Calculated properties

1. reaction Pt(CH2CHCH2)2* → Pt(CH2CHCH2)(CH2CHCH)* + H* on Si-terminated PtSi(011) (axes b < a < c) precovered with 2.5 H per nm², in-plane cell area 1.58 nm²: harmonic transition-state theory on rev-vdW-DF2 (remark: this method missed its lab check on clean surfaces' barriers; the barrier may be too low, as DFT didn't follow the whole path; may be too fast, as any rise to the separated fragments isn't counted) log10 of the forward rate constant in s⁻¹ (200 °C) 4.7, log10 of the forward rate constant in s⁻¹ (300 °C) 6.1, log10 of the forward rate constant in s⁻¹ (400 °C) 7.2, log10 of the reaction probability per collision from the gas (300 °C, if the layer doesn't block it) 0.0